First-principles data

Calculations on a N atom occupying an O lattice site neighboring a Ta atom occupying a Hf lattice site in monoclinic HfO$_{2}$ (charge +1, spin 1/2, on the O site with 3 Hf at a mean 2.08 Å, about C1 symmetry, nucleus: O with 1 Ta at 1.94 Å and 2 Hf at 2.14 to 2.22 Å, 2.66 Å from the atom with the most spin) with r²SCAN on HSE06 geometries (remark: this charge is never the stable one; in a test radical the isotropic part was over 25% off the all-electron value) yield a ¹⁷O isotropic hyperfine coupling constant of -17.8 MHz and a ¹⁷O anisotropic hfi parameter (A∥ − a)/2 of -10.9 MHz.

With PBEsol on HSE06 geometries, we obtain for Hf on Zr's site next to interstitial O in monoclinic ZrO2 (space group P21/c) (charge -1, spin 1/2, about C1 symmetry, nucleus: O with 1 Hf at 2.05 Å and 2 Zr at 2.07 to 2.12 Å, 4.48 Å from the atom with the most spin) (remark: this charge is never the stable one) a ¹⁷O isotropic hyperfine coupling constant of -5.07 MHz, a ¹⁷O anisotropic hfi parameter (A∥ − a)/2 of -4.42 MHz, a nuclear quadrupole coupling constant of ¹⁷O of -0.65 MHz and a spin-up minus spin-down electron count in the atom's Voronoi cell of 0.028 electrons.

With hybrid DFT (HSE06), we obtain for C on Al's site next to Cl on O's site in alpha-Al2O3 (space group R-3c) (charge +1, spin 1/2, about C1 symmetry, nucleus: O with 1 C at 1.35 Å and 2 Al at 1.87 to 2.17 Å, 1.35 Å from the atom with the most spin) a ¹⁷O isotropic hyperfine coupling constant of -24.1 MHz, a ¹⁷O anisotropic hfi parameter (A∥ − a)/2 of -10.6 MHz, a nuclear quadrupole coupling constant of ¹⁷O of -8.82 MHz, an EFG asymmetry (V$_{xx}$ − V$_{yy}$)/V$_{zz}$ of 0.60, a spin-up minus spin-down electron count in the atom's Voronoi cell of 0.053 electrons and a s-orbital spin population in the atom's PAW sphere of 0.002 electrons.